Calculated properties

With optPBE-vdW, we obtain for Nb$_5$CuAl$_4$ intermetallic (space group P4/mmm) a computed electronic band gap of 0.0 eV. With SOGGA, we obtain for VPt$_3$ intermetallic (space group Pmmn) (on the lattice of NbPt3) a computed electronic band gap of 0.0 eV. With HSE06, we obtain for NaS (space group Cmce) (+1.5% shear strain between [100] and [010]) a computed electronic band gap of 2.9 eV. With MS2, we obtain for SrRu$_2$Ga$_2$ intermetallic (space group I4/mmm) a computed electronic band gap of 0.0 eV. With v2-sregTM, we obtain for WCo6Al5 (space group Cmmm) (spins ferromagnetic) a computed electronic band gap of 0.0 eV. Calculations on V2Nb2S5Se3 (space group Pm) (spins alternating (001) planes) with HSE06+D3(BJ) yield a computed electronic band gap of 0.0 eV. With HSE06, we obtain for Pb$_3$GeSe$_4$ (space group Pm) (P1 order) a computed electronic band gap of 0.6 eV. Calculations on ordered PbS$_{0.5}$Te$_{0.5}$ (space group Pmc2$_1$) with AM05 yield a computed electronic band gap of 1.4 eV. Calculations on ordered Ba$_{0.5}$Ca$_{0.5}$Ta$_{0.5}$Nb$_{0.5}$O$_3$ (space group F-43m) with optB88-vdW yield a computed electronic band gap of 0.0 eV. Calculations on MgGa$_2$S$_2$Se$_2$ (space group P1) with HSE06 yield a computed electronic band gap of 3.3 eV. With WC, we obtain for Pb$_2$SiO$_4$ (space group Pnma) (at 7.5 GPa) a computed electronic band gap of 2.9 eV. With GGA-PBEsol, we obtain for CuGa2PSe2 (space group I-4m2) (on the lattice of CuIn2PSe2) a computed electronic band gap of 0.0 eV. With r²SCAN+D3(BJ), we obtain for the tungsten tin sulfide W$_2$SnS$_6$ (space group P3m1) (-3% biaxial strain in the (0001) plane) (remark: doubtful: the gap is so narrow that the bands may be crossed or inverted) a computed electronic band gap of 0.0 eV. Calculations on C$_6$H$_8$N$_2$O$_2$ (space group P2$_1$/c) (at 1.5 GPa) with GAM yield a computed electronic band gap of 2.2 eV. Calculations on Ge$_2$Bi$_2$S$_5$ (space group P-3m1) (-1.2% biaxial strain in the (0001) plane) with HSE06 yield a computed electronic band gap of 1.1 eV. With r²SCAN, we obtain for the strontium aluminum lead oxide SrAl$_2$PbO$_6$ (space group R32) a computed electronic band gap of 0.2 eV.